the aqueous cleavage of the Ti-O bond of Ti(OH)3-OTi(OH)3 (a cluster model of TiO2) by oxalic acid (3 further explicit waters, etchant at 1 mol/L, a path on which the metal first binds the new group) was studied in r2SCAN-D4/SMD//B3LYP-D4 (remark: this method missed its lab check; the change with temperature is unreliable; the metal has fewer neighbors than in many solids, so may react far more easily than its film; the metal may hold too few waters; ωB97M-V's barriers on metals are below measured ones; forms with a further bridge, which can be much lower, were left out), where its log10(k_Eyring/s⁻¹) per bond at 80 °C with 1 mol/L etchant equals 4.3.
An N atom (in C4H10N; bonded to 2 C, and to Ti of the surface) of the adsorbed product of the step SiH2(NEt2)2 → SiH2(NEt2)* + NEt2* on bare (100) face of TiN (coverage = 0.86/nm2) was studied in r2SCAN on r2SCAN+rVV10 geometries (remark: the program warned about the relaxation's electronic state; the product may have lower forms), where its Bader charge on N in the ground state equals -1.26 e.
a N adatom on Rh(111) was studied in GGA-PBEsol, where its nearest-neighbour distance to Rh at the preferred adsorption site equals 1.88 angstrom, its elevation above the unadsorbed surface's outermost atom at the energetically lowest site equals 1.06 angstrom, its q_Bader at the most stable adsorption site equals -0.68 e, its Hirshfeld spin moment (absolute value) of the adsorbed atom at its global-minimum adsorption site equals 0.00 Bohr magnetons and its hcp−fcc hollow-site energy difference equals -0.167 eV.
outward diffusion of O at the Sc-terminated ScSi(010) surface (axes c < a < b, 1.7 O atoms/nm², from its most stable site up to 2.15 Å deep to that on the surface) was studied in r2SCAN+rVV10 on rescaled rev-vdW-DF2 geometries (remark: not checked against measurements; run without spin, though it may be magnetic), where its energy barrier for the entire pathway, neglecting zero-point vibrational energy equals 1.41 eV.
Within GGA-PBEsol, the band of the antisymmetric Mo-C stretch of C bonded to three Mo and O (mixed with the skeletal bend at C bonded to three Mo and O; one mode per cell) at the reacting site after the step W(CO)6 → W(CO)5* + CO* on bare Mo(110) (1.1 nm² cell) (remark: such values missed their lab check in r2SCAN+rVV10; the product may have lower forms) is found to have a harmonic vibrational wavenumber ν̃ of 311 cm⁻¹.
the reaction SiO* → O* + Si* on Si-terminated Mo3Si(110) precovered with 17.7 Si per nm² (supercell area of 1.35 nm²) was studied in rev-vdW-DF2 (remark: this method missed its lab check on clean surfaces' barriers; the barrier may be too high, as the path starts above the reactants' lowest state; the search may have missed a lower arrangement of the layer), where its ETS relative to the gas-phase reactant equals -1.82 eV and its change in transition-state energy from the clean surface, with both energies relative to the gas equals 0.15 eV.
Within r²SCAN, tungsten substituting for silicon in RhSi (Pnma) (chemical potentials bounded by the elemental phases or spontaneous vacancy formation, competing compounds not considered) (remark: not checked against measurements) is found to have a W impurity formation energy in the Rh-rich limit, referenced to bulk W of 1.97 eV and a W impurity formation energy in the Si-rich limit, referenced to bulk W of 3.66 eV.
non-polar orthorhombic (Pbcn) Hf0.5Zr0.5O2 with S on 6.25% of the anion sites (fully relaxed, single Hf₁₆Zr₁₆O₆₀S₄ SQS) was studied in HSE06 on r2SCAN+rVV10 geometries (remark: not checked against measurements), where its top of the occupied states relative to that of the polar Pca2_1 phase, anion-aligned equals -0.62 eV and its conduction band edge relative to that of the polar Pca21 phase, with levels aligned at the anions equals 0.06 eV.
The hydrogen interstitial paired with silicon on the hafnium site in HfSiO₄ (I4₁/amd) (charge +2, spin 1/2, about C1 symmetry, nucleus: Si with 5 O at 1.68 to 1.92 Å and 1 Si at 2.51 Å, part of the defect, 3.18 Å from the atom with the most spin) was studied in DD-PBE0 on HSE06 geometries, where its net unpaired spin inside the atomic Voronoi polyhedron equals -0.002 electrons.
Within TASK, an O vacancy near the interface of SiO2 on GaN(1-100) (2.3 Å into the amorphous SiO2 from interface 1, at a site bonded to 2 Si) (remark: one site in one model; the same calculation in HSE06 missed its lab check) is found to have a thermodynamic charge transition level ε(+2/0) referenced to the GaN valence band maximum of 1.22 eV.
the aqueous conversion of [Mn(C6H5O7)(OH)(H2O)4]²⁻ (distorted octahedral, sextet, ligand bound by 1 carboxyl O, protonated at alcohol O) to [Mn(C6H5O7)(OH)]²⁻ (tetrahedral, sextet, ligand bound by 1 alcohol OH and 2 carboxyl O, protonated at coordinated alcohol O) (balanced by liquid water; ligand, in any protonation state: citrate) was studied in PBE0-D3(BJ)/SMD//B3LYP-D4 with no outer waters (remark: not checked against measurements), where its standard Gibbs energy difference (products − reactants) at 25 °C equals -37.6 kJ/mol.
An ordered monolayer of the carboxylic acid C3H6O2 (R-COOH → RCOO* + H*, R = ethyl, H* on a surface anion) on bare rutile SnO2(110) (4.66 molecules per nm², 2 per cell) was studied in rev-vdW-DF2 (remark: not checked against measurements; sensitive to the slab's thickness; not every molecule is bonded to the surface; protons moved, so the layer isn't quite the equation's product), where its energy of reaction per attached molecule starting from the unfunctionalised substrate and the gas (negative if downhill) equals -1.93 eV and its monolayer formation energy per unit area from the uncoated surface and the gas (negative if favourable) equals -9.0 eV/nm².